First-principles data

revPBE predicts that Al2PAs (P-4m2, no. 115) (with the lattice vectors of Ga2PAs) (remark: without LO-TO splitting) has a maximum zone-center phonon frequency (no LO-TO splitting) of 387 1/cm.

PET-OMat-S (machine-learned potential) gives ThAl (Cmcm, no. 63) a bulk modulus K of 69 GPa.